DFT results

Within r2SCAN, Pd₃K₂Te₄ (Fmmm, orthorhombic) is found to have an electron band mass of 0.43 m_0.